| Formula | Symmetry | Theory | Remark | ρ [g/cm³] |
|---|---|---|---|---|
| ZnCo<sub>4</sub>Nb | F-43m, cubic | r²SCAN | - | 8.82 |
| BiIrMg<sub>3</sub> | Pmma, orthorhombic | r²SCAN | - | 7.26 |
| BaZrSiO5 | C2/c | r²SCAN | - | 4.86 |
| Au<sub>6</sub>AgCa<sub>2</sub> | P-3m1, trigonal | r²SCAN | - | 12.2 |
| Sr2MgIn7 | P-4m2 | r²SCAN | - | 5.85 |
| Pt<sub>4</sub>Ba<sub>2</sub>Sb<sub>3</sub>As | P-4m2, tetragonal | r²SCAN | - | 10.5 |
| IrBaF<sub>6</sub> | R-3m, rhombohedral | r²SCAN | - | 6.25 |
| Ni3PdZn4 | R-3m | r²SCAN | elastically unstable | 9.24 |
| AlCaGe | P-6m2, hexagonal | r²SCAN | - | 3.41 |
| FeBON | P4/nmm | r²SCAN | - | 4.83 |
| Mg2RhIn2 | Ibam | r²SCAN | elastically unstable | 5.88 |
| K$_2$TiHF$_7$ | #11 | r²SCAN | - | 2.71 |